First-principles data

## Sc4AsSb2Bi in P2/m
r²SCAN+rVV10+SOC results
remark: doubtful: it includes the strain energy of another functional's geometry
formation energy per atom: -1.16 eV per atom

## tetragonal HfRu$_{2}$B$_{2}$ (hafnium ruthenium boride) in I4/mmm, P = 8 GPa
HSE results
calculated band gap E$_{g}$: 0.00 eV

## orthorhombic InGaSSe in Pmn2$_{1}$
LDA results
orientationally averaged effective hole mass (harmonic average): 0.385 m₀

## orthorhombic Al$_{2}$BAs$_{3}$ in Imm2, (100) plane strained biaxially by +1%
GGA-PBEsol results
a-axis length: 3.733 Å
b lattice parameter: 11.52 Å
c: 5.514 Å
theoretical density: 4.057 g/cc
average nearest-neighbour interatomic distance: 2.222 Å
shortest Al–X distance (X in the first shell): 2.430 Å

## rhombohedral MgHg$_{3}$S$_{2}$Te$_{2}$ in R3m, +2% biaxial (0001) strain at constant perpendicular cell length
PBEsol+D3(BJ) results
elastic strain energy: 7.387 meV/atom
mean in-plane stress (negative in compression): 2.072 GPa

## rhombohedral Co$_{2}$NiCu$_{3}$Sn$_{6}$ intermetallic in R$\bar{3}$, P = 12 GPa
r²SCAN results
near-Fermi-level density of states (DOS, window half-width ≈ 0.4 eV): 0.469 states/eV per atom

## cubic Zr$_{2}$MoAu intermetallic in Fm$\bar{3}$m
r²SCAN results
near-Fermi-level density of states (DOS, window half-width ≈ 0.2 eV): 0.765 states/eV per atom
average electron speed at the Fermi level: 4.342 10⁵ m/s
direction-averaged Drude plasma frequency: 4.875 eV
mean ρ$_{0}$ × λ over crystal directions: 9.905 10⁻¹⁶ Ω m²

## PtNiCo4Fe2B4 in No. 38
HSE results
remark: doubtful: the cell and its end members may not have kept one structure
energy of mixing ΔE$_{mix}$ (reference states: FeCo$_{2}$NiB$_{2}$ and FeCo$_{2}$PtB$_{2}$, both in space group Fmm2): -17.64 meV/atom